Computed values

monoclinic vanadium(III) oxyfluoride (P2_1/c) | r2SCAN+U | average net Bader charge per V atom 2.00 e | average net Bader charge per O atom -1.23 e | average net Bader charge per F atom -0.78 e
monoclinic MnPd3In (C2/c) | r2SCAN meta-GGA | average net Bader charge per Mn atom 0.88 e | average net Bader charge per Pd atom -0.51 e | average net Bader charge per In atom 0.64 e
orthorhombic MgCu2Al5 (Immm) | r2SCAN meta-GGA | average net Bader charge per Mg atom 1.57 e | average net Bader charge per Cu atom -2.18 e | average net Bader charge per Al atom 0.56 e
orthorhombic Ti5Si2Te2 (Cmce) | r2SCAN meta-GGA | average net Bader charge per Ti atom 1.19 e | average net Bader charge per Si atom -1.70 e | average net Bader charge per Te atom -1.28 e
hexagonal Zr5FeSn3 (P6_3/mcm) | r2SCAN meta-GGA | average net Bader charge per Zr atom 1.14 e | average net Bader charge per Fe atom -1.08 e | average net Bader charge per Sn atom -1.55 e
C5H7BClNO2 (Pc) | r2SCAN+rVV10 | average net Bader charge per C atom 0.08 e | average net Bader charge per H atom 0.32 e | average net Bader charge per B atom 2.31 e | average net Bader charge per O atom -1.44 e | average net Bader charge per N atom -1.36 e | average net Bader charge per Cl atom -0.75 e
monoclinic Rb2Ba3Cu2Sb2S10 (C2/m) | r2SCAN+rVV10 | average net Bader charge per Rb atom 0.83 e | average net Bader charge per Ba atom 1.50 e | average net Bader charge per Cu atom 0.46 e | average net Bader charge per Sb atom 1.09 e | average net Bader charge per S atom -0.93 e
rhombohedral Au2GeSb (R-3m) | r2SCAN meta-GGA | average net Bader charge per Au atom -0.54 e | average net Bader charge per Ge atom 0.49 e | average net Bader charge per Sb atom 0.59 e
tetragonal LuAg2 (I4/mmm) | r2SCAN meta-GGA | average net Bader charge per Lu atom 1.62 e | average net Bader charge per Ag atom -0.81 e
orthorhombic Au7GaGe2 (Cmmm) | r2SCAN meta-GGA | average net Bader charge per Au atom -0.29 e | average net Bader charge per Ga atom 0.78 e | average net Bader charge per Ge atom 0.62 e
ErP (Fm-3m) | r2SCAN meta-GGA | average net Bader charge per Er atom 1.79 e | average net Bader charge per P atom -1.79 e
Heusler Co2NbSn | r2SCAN meta-GGA | average net Bader charge per Co atom -0.49 e | average net Bader charge per Nb atom 0.98 e | average net Bader charge per Sn atom -0.01 e
monoclinic Cs2Co3F8 (C2/m) | r2SCAN+U | average net Bader charge per Cs atom 0.93 e | average net Bader charge per Co atom 1.53 e | average net Bader charge per F atom -0.81 e
trigonal Rb3HgNi2F9 (P-3m1) | r2SCAN+U | average net Bader charge per Rb atom 0.91 e | average net Bader charge per Hg atom 1.32 e | average net Bader charge per Ni atom 1.49 e | average net Bader charge per F atom -0.78 e
monoclinic RbRhNpS3 (P2_1/m) | r2SCAN+rVV10 | average net Bader charge per Rb atom 0.82 e | average net Bader charge per Rh atom 0.20 e | average net Bader charge per Np atom 1.92 e | average net Bader charge per S atom -0.98 e
orthorhombic MnRu3Al2 (Cmmm) | r2SCAN meta-GGA | average net Bader charge per Mn atom 0.72 e | average net Bader charge per Ru atom -1.59 e | average net Bader charge per Al atom 2.03 e
Rh4CuZn3 (I4/mmm) | r2SCAN meta-GGA | average net Bader charge per Rh atom -0.41 e | average net Bader charge per Cu atom 0.22 e | average net Bader charge per Zn atom 0.47 e
tetragonal BaCu5In (I-4m2) | r2SCAN meta-GGA | average net Bader charge per Ba atom 1.11 e | average net Bader charge per Cu atom -0.25 e | average net Bader charge per In atom 0.16 e
In4GeSb2Po (I-42m) | r2SCAN+rVV10 | average net Bader charge per In atom 0.53 e | average net Bader charge per Ge atom -0.49 e | average net Bader charge per Sb atom -0.55 e | average net Bader charge per Po atom -0.54 e
rhombohedral Ba2PtGaO6 (R-3m) | r2SCAN meta-GGA | average net Bader charge per Ba atom 1.62 e | average net Bader charge per Pt atom 1.73 e | average net Bader charge per Ga atom 1.98 e | average net Bader charge per O atom -1.16 e
tetragonal TiRuRhSb (I-4m2) | r2SCAN meta-GGA | average net Bader charge per Ti atom 1.44 e | average net Bader charge per Ru atom -0.75 e | average net Bader charge per Rh atom -0.81 e | average net Bader charge per Sb atom 0.12 e
triclinic Fe9O10 (P-1) | r2SCAN+U | average net Bader charge per Fe atom 1.53 e | average net Bader charge per O atom -1.38 e
hexagonal LiPrGe (P-62m) | r2SCAN meta-GGA | average net Bader charge per Li atom 0.85 e | average net Bader charge per Pr atom 1.39 e | average net Bader charge per Ge atom -2.24 e
orthorhombic Sr2ScBi2 (Ibam) | r2SCAN+rVV10 | average net Bader charge per Sr atom 1.38 e | average net Bader charge per Sc atom 1.21 e | average net Bader charge per Bi atom -1.98 e